First-principles data

When Nb₃TaSe₁₆I₂ (space group No. 23) is calculated with GGA-PBE (remark: doubtful: it includes the strain energy of another functional's geometry), the enthalpy of mixing ΔH_mix from the I422 end members Ta₂Se₈I and Nb₂Se₈I is -0.893 meV per atom.